First-principles data

Within DFT-HSE06, Ti substituting for Ta (12-fold site) in Ta3B2 in P4/mbm (1 in 18) (remark: doubtful: it includes the strain energy of another functional's geometry) is found to have a substitution energy of 0.03 eV.
Within DFT-HSE06, a Co-on-vanadium substitution in D022 Al₃V (1 in every 9 substituted) is found to have a substitution energy of 1.67 eV.
Ag substituting for Zn (next to 1 W, 5 Zn and 8 Zr) in Zr4WZn3 in P4/mmm (1 in 12) was studied in DFT-PBEsol, where its substitution energy equals 0.55 eV.
A Li-on-Ge substitution (next to 3 Se and 3 Te) in Sn₂Ge₂SeTe₃ in R3m, no. 160 (1 in every 8 substituted) was studied in DFT-r2SCAN, where its substitution energy equals -1.86 eV.
A Sn-on-Nb substitution (next to 1 C and 5 N) in Nb₃Ti₅C₂N₆ in Pm, no. 6 (1 in every 6 substituted) was studied in BEEF-vdW (remark: doubtful: it includes the strain energy of another functional's geometry), where its substitution energy equals 5.37 eV.
A Ta-on-Hg substitution in β-HgS in F4̄3m, no. 216 (1 in every 16 substituted) was studied in SevenNet-0 (machine-learned potential), where its substitution energy equals -1.94 eV.
Within vdW-DF-C09, a Li-on-Ag substitution in AgZr₂Se₄ in I4₁/amd, no. 141 (1 in every 4 substituted) (remark: doubtful: it includes the strain energy of another functional's geometry) is found to have a substitution energy of -2.22 eV.
Within PET-OMat-S (machine-learned potential), an Al-on-Cd substitution (site 3 of 6) in ZnCd₆STe₆ in P1, no. 1 (1 in every 12 substituted) is found to have a substitution energy of 0.33 eV.
Within DFT-r2SCAN, Zn substituting for Ni in Nb2PtNi in P4/mmm (1 in 8) is found to have a substitution energy of 0.09 eV.
Within PET-OMat-S (machine-learned potential), Re substituting for Si (site 1 of 2) in SiO2 in C2/c (1 in 18) (remark: doubtful) is found to have a substitution energy of 7.24 eV.
Within DFT-PBEsol, a Se-on-As substitution in In₄PAsSb₂ in P3m1, no. 156 (1 in every 4 substituted) is found to have a substitution energy of -0.12 eV.
A Ta-on-In substitution in D019 InTi₃ in P6₃/mmc, no. 194 (1 in every 6 substituted) was studied in r²SCAN+SOC, where its substitution energy equals 1.11 eV.
Within rev-vdW-DF2, a Mn-on-Cu substitution in Al₅Cu in P3̄m1, no. 164 (1 in every 4 substituted) (remark: doubtful: it includes the strain energy of another functional's geometry) is found to have a substitution energy of 0.06 eV.
An As-on-N substitution (next to 2 Ge) in ZnY₂GeN₄ in Pm, no. 6 (1 in every 16 substituted) was studied in DFT-PBEsol, where its substitution energy equals -1.29 eV.
Within r²SCAN+D3(BJ), a Ti-on-Zr substitution in CdI2-type ZrTe₂ (1 in every 9 substituted) is found to have a substitution energy of 0.82 eV.
Within DFT-HSE06, Cl substituting for S (site 1 of 3) in Y3CuSiS7 in P63 (1 in 28) (remark: doubtful: it includes the strain energy of another functional's geometry) is found to have a substitution energy of 1.45 eV.
Within AM05, a Cd-on-Au substitution in AuIr₂Sc₄ in R3̄m, no. 166 (1 in every 4 substituted) (remark: doubtful: it includes the strain energy of another functional's geometry) is found to have a substitution energy of 1.20 eV.
Within DFT-r2SCAN, Lu substituting for Mg in ilmenite-type MgGeO3 in R-3 (1 in 8) is found to have a substitution energy of 1.14 eV.
Within DFT-r2SCAN, a Cl-on-Se substitution in HgCu₂SiSe₂Te₂ in C2, no. 5 (1 in every 8 substituted) (remark: doubtful) is found to have a substitution energy of 0.37 eV.
Within N12, a Te-on-Se substitution (next to 2 Pb and 3 Sn) in SnPbSSe in Cm, no. 8 (1 in every 6 substituted) (remark: doubtful: it includes the strain energy of another functional's geometry) is found to have a substitution energy of 0.46 eV.
Pb substituting for In (site 1 of 6) in In3AlN4 in P3m1 (1 in 18) was studied in rVV10 (remark: doubtful: it includes the strain energy of another functional's geometry), where its substitution energy equals 1.79 eV.
Within r²SCAN+SOC, an Y-on-Sr substitution in Cu₂Ca₂Sr in P4/mbm, no. 127 (1 in every 6 substituted) (remark: doubtful: it includes the strain energy of another functional's geometry) is found to have a substitution energy of -0.26 eV.
Within DFT-HSE06, a Sn-on-In substitution in InAg₂Au in I4̄m2, no. 119 (1 in every 8 substituted) is found to have a substitution energy of 0.32 eV.
A Sn-on-Al substitution (next to 6 C) in Al₂CO in R3̄m, no. 166 (1 in every 16 substituted) was studied in DFT (LDA) (remark: doubtful: it includes the strain energy of another functional's geometry), where its substitution energy equals 4.55 eV.